Calculated properties

Q: What does optB88-vdW//r2SCAN+rVV10 give for isopropoxodimethylaluminium adsorbed on a full inhibitor layer of (dimethylamino)trimethylsilane (bound by SiMe3(NMe2) + H* → SiC3H9* + C2H7N; 2.8 per nm²), less one molecule per cell, on non-crystalline SiO2 with 4.1 surface OH groups per square nanometer (1.45 nm² supercell) (remark: not checked against measurements; one patch of a glass that a learned potential made; the slab has a lower form)?
A: The molecular adsorption energy (negative if bound) is -1.19 eV.

Task: estimate the optB88-vdW//r2SCAN+rVV10 result for bis(cyclopentadienyl)ruthenium adsorbed on a full inhibitor layer of butanethiol (bound by BuSH → C4H9S* + ½ H2; 5.7 per nm²) on bare Ru(0001) (1.57 nm² cell) (remark: not checked against measurements).
Answer: molecular adsorption energy (negative if bound) -0.76 eV